When the removal of one surface atom as Mo(g) on Mo(211) slab, initially bare, with Br surface coverage of 1.0 atoms per square nanometre (0.97 nm² slab cell) is calculated with rev-vdW-DF2//r2SCAN+rVV10 (remark: not checked against measurements; an upper bound; its electronic state is in doubt; r2SCAN+rVV10's magnetism here may be an artefact), the energy of removal at the most favourable site found, using surface ligands where any are needed is 7.73 eV.
We ran RPBE//rev-vdW-DF2 on CH2* → CH* + H* on Si-terminated HfSi(210) (b < c < a) and found that its forward activation barrier from the adsorbed reactant is 0.99 eV.
We ran r2SCAN on a Ga atom (bonded to 4 O; 2.76 Å from the defect) at interstitial H (charge -1; as H on metal; nearest metals Ga at 1.5 Å, Ga at 2.5 Å, Ga at 2.8 Å, Ga at 3.0 Å and Ga at 3.1 Å) in amorphous ternary oxide containing gallium and zinc in a mole ratio of 2 to 1 (remark: not checked against measurements; a learned potential made the glass; usually not the lowest form at this charge; without the cell's charged background, about 0.2 eV higher per unit of positive charge; with the core hole its sign may differ) and found that its initial-state Ga 1s binding energy relative to the average for gallium in the defect-free film is 0.01 eV and its defect-induced initial-state shift in the Ga 1s binding energy of the same atom is 0.16 eV.
When phosphorus-substituted GaN in the wurtzite structure at an anion-site concentration of 2.08% (fully relaxed Ga48PN47 supercell, single-domain) is calculated with LDA (remark: the same calculation in r2SCAN+rVV10 missed its lab check), the piezoelectric strain constant d33 is 2.6 pm/V, the piezoelectric strain constant d31 is -1.4 pm/V, the piezoelectric strain constant d15 is -3.3 pm/V and the d33,f of a substrate-clamped film along the c axis is 1.93 pm/V.
We ran HSE06-D3(BJ)//r2SCAN+rVV10 on the etch step (*O)SiF3 + Cl2(g) → *OCl + SiClF3(g) (Cl2 breaking the last Si-O back bond; once the site has reacted with 2 HF) on am-SiO2 with 4.1 F per nm² of surface (initial bond lengths at one Si site: Si–F 1.56, 1.57, 1.57 Å, Si–O 1.60 Å, cell area 1.45 nm²) (remark: not checked against measurements; a better way to the gas may need less; one patch of a glass that a learned potential made; one site of one small amorphous model; the surface is metastable, as it has a lower form) and found that its reaction energy of the product desorption step is 0.31 eV.
We ran optB88-vdW on rev-vdW-DF2 geometries on an ordered monolayer of the alkyne C8H6 (R-C≡CH → RCC* + ½ H2, R = phenyl) on bare Al(111) (3.63 molecules per nm², 1 per cell) (remark: not checked against measurements; a thicker slab binds a little more weakly) and found that its reaction energy per molecule relative to the uncoated surface and gas-phase molecules (negative = favorable) is -1.01 eV.
When Mg on Ga's site next to interstitial Ga in beta-Ga2O3 (C2/m) (charge +1, spin 1/2, on the Ga site with 6 O at a mean 2.00 Å, about C1 symmetry, nucleus: Ga with 4 O at 1.82 to 2.21 Å and 1 Ga at 2.48 Å, part of the defect and with the most spin) is calculated with DD-PBE0 on HSE06 geometries (remark: this charge is never the stable one), the ⁶⁹Ga nuclear quadrupole coupling eQV_zz/h is -20.3 MHz and the Voronoi spin population of the atom is 0.302 electrons.
When regular Hf–O bond, near-interface, HfO2 on Ge(001) (1.8 Å into the amorphous HfO2 from interface 1, the upper (001) face of Ge against HfO2, total charge 0, reaction: among the atoms of Hf-O + H2O, a step that breaks Ge-Ge, O-Hf, O-Hf, Hf-O and O-H and forms Ge-O, Hf-O, Hf-O and O-H) is calculated with RPBE (remark: one path at one site in one model; an end point may not be fully relaxed; the path dips below its start; not checked against measurements), the ΔE = E_final − E_initial is -0.72 eV.